DFT results

- ordered W₀.₅Mo₀.₅Si (space group No. 99), Ta atom occupying a Mo lattice site (TaMo), on 1 of 8 sublattice sites: DFT (PBEsol) substitution energy 0.12 eV
- HgP₂(100) surface (space group No. 33), 19.6 Å thick: GAM (remark: doubtful: it includes the strain energy of another functional's geometry) surface energy 0.28 J/m²
- CuPAsN (space group No. 5): hybrid DFT (HSE06) density of states N(E) averaged over approximately EF ± 0.4 eV 0.022 states/eV per atom
- Ag₂GaGeTe₄ (space group No. 82), Al atom occupying a Ga lattice site (AlGa), on 1 of 4 sublattice sites: DFT (r2SCAN) substitution energy -0.39 eV